crystal & symmetry & system & theory & γ_surf [J m-2] \\
\hline
La6PtSe5 & C2/m & (010) surface, 6.4 Å film & PET-OMat-S (machine-learned potential) & 0.74 \\